Computed values

r2SCAN+rVV10 predicts that Ba4AsNI2 (P2/m) has a minimum barium–nitrogen bond distance d_min of 2.79 Å, a minimum barium–arsenic bond distance d_min of 3.16 Å and a minimum barium–iodine bond distance d_min of 3.57 Å. r2SCAN predicts that Sc2NiAl4Si2 (I4/mmm) has a minimum nickel–aluminum bond distance d_min of 2.39 Å, a minimum aluminum–silicon bond distance d_min of 2.66 Å and a minimum scandium–silicon bond distance d_min of 2.71 Å. r2SCAN predicts that Sr2RhPdGa4 (Amm2) has a minimum rhodium–gallium bond distance d_min of 2.55 Å, a minimum palladium–gallium bond distance d_min of 2.59 Å, a minimum strontium–rhodium bond distance d_min of 3.01 Å and a minimum strontium–palladium bond distance d_min of 3.04 Å. r2SCAN predicts that YSc4Pt5 (P4/mmm) has a minimum scandium–platinum bond distance d_min of 2.79 Å and a minimum yttrium–platinum bond distance d_min of 3.06 Å.